r²SCAN with the coupling to phonons run on rhombohedral molybdenum triboride (R3̄m) finished: Sommerfeld constant from r2SCAN with any spin-orbit coupling correction included = 1.33 mJ/(mol K²)
Eliashberg theory (on r²SCAN's linear response, with PBEsol's spin-orbit correction) run on tetragonal Hf₃Se₂ (I4/mmm) finished: Sommerfeld constant from r2SCAN with any spin-orbit coupling correction included = 4.42 mJ/(mol K²), anisotropic Eliashberg Tc (r2SCAN, with any spin-orbit correction) = 0.0 K, λep (r2SCAN, with any SOC correction) = 0.28, r2SCAN-based isotropic Migdal–Eliashberg critical temperature corrected for spin-orbit interaction where applicable = 0.0 K, product λ⟨ω²⟩ of EPC constant and mean square phonon frequency = 49.8 meV², logarithmic average phonon frequency ω_log in r2SCAN, including any spin-orbit correction = 11.2 meV
r²SCAN with the coupling to phonons run on Li5Ca3Zn2 (P4/mbm) finished: Sommerfeld constant from r2SCAN with any spin-orbit coupling correction included = 19.98 mJ/(mol K²)
Eliashberg theory (on r²SCAN's linear response, with PBEsol's spin-orbit correction) run on tetragonal Y₂Ir₅P₂ (P4/mmm) finished: Sommerfeld constant from r2SCAN with any spin-orbit coupling correction included = 7.40 mJ/(mol K²), anisotropic Eliashberg Tc (r2SCAN, with any spin-orbit correction) = 0.0 K, dimensionless e-ph coupling constant = 0.19, Tc (isotropic Migdal–Eliashberg) = 0.0 K, λ × mean-squared phonon energy from r2SCAN (SOC correction included, if any) = 116 meV², logarithmic average phonon frequency ω_log in r2SCAN, including any spin-orbit correction = 18.4 meV
Eliashberg theory (on r²SCAN's linear response, with PBEsol's spin-orbit correction) run on tetragonal Li₂NiSn₂ (I4₁/amd) finished: Sommerfeld constant from r2SCAN with any spin-orbit coupling correction included = 6.19 mJ/(mol K²), anisotropic Eliashberg Tc (r2SCAN, with any spin-orbit correction) = 0.0 K, dimensionless e-ph coupling constant = 0.35, r2SCAN-based isotropic Migdal–Eliashberg critical temperature corrected for spin-orbit interaction where applicable = 0.0 K, λ × mean-squared phonon energy from r2SCAN (SOC correction included, if any) = 144 meV², logarithmic average phonon frequency ω_log in r2SCAN, including any spin-orbit correction = 14.0 meV
r²SCAN with the coupling to phonons run on tetragonal Li₅Ca₃Ag₂ (P4/mbm) finished: Sommerfeld constant from r2SCAN with any spin-orbit coupling correction included = 16.90 mJ/(mol K²)
r²SCAN with the coupling to phonons run on HoRhGe (Pnma) finished: Sommerfeld constant from r2SCAN with any spin-orbit coupling correction included = 3.75 mJ/(mol K²)
r²SCAN with the coupling to phonons run on trigonal Ti₂VC₃ (P3̄m1), spin-orbit: if heavy finished: Sommerfeld constant from r2SCAN with any spin-orbit coupling correction included = 7.42 mJ/(mol K²)
Eliashberg theory (on r²SCAN's linear response, with PBEsol's spin-orbit correction) run on cubic Sr₃Ta₄O₁₂ (Im3̄) finished: Sommerfeld constant from r2SCAN with any spin-orbit coupling correction included = 9.89 mJ/(mol K²), anisotropic Eliashberg Tc (r2SCAN, with any spin-orbit correction) = 0.0 K, dimensionless e-ph coupling constant = 0.21, r2SCAN-based isotropic Migdal–Eliashberg critical temperature corrected for spin-orbit interaction where applicable = 0.0 K, λ × mean-squared phonon energy from r2SCAN (SOC correction included, if any) = 512 meV², Allen–Dynes logarithmic average frequency = 35.0 meV
r²SCAN with the coupling to phonons run on tetragonal NiPdGe (P4/nmm) finished: Sommerfeld constant from r2SCAN with any spin-orbit coupling correction included = 1.25 mJ/(mol K²)
Eliashberg theory (on r²SCAN's linear response, with PBEsol's spin-orbit correction) run on Hf4GaSi (P4/mcc) finished: Sommerfeld constant from r2SCAN with any spin-orbit coupling correction included = 10.78 mJ/(mol K²), anisotropic Eliashberg Tc (r2SCAN, with any spin-orbit correction) = 0.0 K, λep (r2SCAN, with any SOC correction) = 0.31, r2SCAN-based isotropic Migdal–Eliashberg critical temperature corrected for spin-orbit interaction where applicable = 0.0 K, product λ⟨ω²⟩ of EPC constant and mean square phonon frequency = 101 meV², logarithmic average phonon frequency ω_log in r2SCAN, including any spin-orbit correction = 15.0 meV
r²SCAN with the coupling to phonons run on orthorhombic ZrGeSi (Cmcm), spin-orbit: if heavy finished: Sommerfeld constant from r2SCAN with any spin-orbit coupling correction included = 1.64 mJ/(mol K²)